| Compound | Symmetry | Method | Result |
|---|---|---|---|
| Pr2Co6Al19 | C2/m | r²SCAN | absorption of a small sphere in water (400 to 700 nm) 11 μm²/μm³; absorption of a small sphere in water (700 to 1350 nm) 4.5 μm²/μm³ |
| Ru5ZnSi4 | P4/mmm | r²SCAN | nearest neighbours (Ru–Si) 2.42 Å; nearest neighbours (Ru–Zn) 2.65 Å |
| zinc indium telluride | I-42m | r2SCAN+rVV10 shifted to the HSE06 gap | refractive index at long wavelengths 2.93; electronic permittivity 8.60; refractive index at 589 nm 3.45; birefringence at long wavelengths 0.061; birefringence at 589 nm 0.194; onset of direct absorption at 1 per μm 1.51 eV |
| HfTaCo | Ima2 | r²SCAN | width of hyperbolic range 0.00 eV; mean interband ε2 from 800 to 2500 nm 58 |
| ordered Sr1.5Ca0.5MnTiO6 | Cmm2 | r2SCAN+U | electrons per atom (filled shells, Mn 3d) 4.8; band centre from the valence band top (filled shells, Mn 3d) -4.36 eV; electrons per atom (filled shells, Ti 3d) 2.0; band centre from the valence band top (filled shells, Ti 3d) -3.56 eV; electrons per atom (filled shells, O 2p) 5.1; band centre from the valence band top (filled shells, O 2p) -2.49 eV |
| La2CuGa3 | Pmm2 | r²SCAN | mean Bader basin volume (La) 24.1 Å³; mean Bader basin volume (Cu) 20.8 Å³; mean Bader basin volume (Ga) 23.8 Å³ |
| Ag3(PF6)F2 | C222 | r2SCAN+rVV10 | electron mass (along b) 0.59 m_e; electron mass (along a) 0.85 m_e; electron mass (along c) 1.1 m_e |
| HfNiGa2 | Cmcm | r²SCAN | reflectance (450 nm) 46 %; reflectance (550 nm) 47 %; reflectance (633 nm) 55 %; reflectance (650 nm) 55 % |
| Sc4NiRu2 | R-3m | r²SCAN | formation energy -0.44 eV per atom |
| K2CdFeCl6 | P-1 | r2SCAN+U+rVV10 | field gradient Vzz (K) -1.20 ×10²¹ V/m²; field gradient's asymmetry (K) 0.17; quadrupole coupling size (K) 1.75 MHz; highest NQR line (K) 0.877 MHz; field gradient Vzz (Cd) -2.62 ×10²¹ V/m²; field gradient's asymmetry (Cd) 0.20 |
| Ba6IrP | P-31m | r2SCAN+rVV10 | net spin moment (with spin-orbit coupling) 0.97 μB per formula unit |
| C5H4CoNO3P | P21/c | r2SCAN+rVV10 | formation energy -0.61 eV per atom |